Simulation summary

Formula, Space group, System, Functional, Remark, Result
ordered In0.5Ga0.5Se0.25Te0.75, Fmm2, +2.4% biaxial strain in the (001) plane, DFT-PBE, -, lowest zone-center optical phonon frequency (negative if imaginary) -41.90 cm-1
ordered TaNbCTe0.5S0.5, Pmm2, +2% uniaxial strain along [010], revPBE, -, mean atomic volume 15.3 Å³ per atom
Pt3TeSSe4, -, "atomically thin sheet, +1.6% uniaxial strain along a shortest lattice vector, other dimensions held", HSE06@PBE, doubtful, IP 6.16 eV
NiTi2, Fm-3m, -, PET-OMat-S (machine-learned potential), -, Hill-averaged shear modulus GH 10.49 GPa; Young's modulus E in the Hill approximation 30.56 GPa; C11 153.2 GPa; C12 96.86 GPa; C44 4.62 GPa; Voigt-Reuss-Hill Poisson ratio ν_VRH 0.456